Computed values

C16H16ClNO3S (P21) | r2SCAN+rVV10 | atomic volume 10 Å³/atom